Simulation summary

Task: estimate the PBEsol+DMFT result for BaCo2Si in #59.
Answer: largest lasting moment of a d shell in the paramagnet 0.682 μB, largest instantaneous moment of a d shell 1.484 μB and mass enhancement of the quasiparticles 2.232

Task: estimate the PBEsol+DMFT result for Ti2MnFe in #225.
Answer: largest lasting moment of a d shell in the paramagnet 0.341 μB, largest instantaneous moment of a d shell 1.876 μB and mass enhancement of the quasiparticles 1.361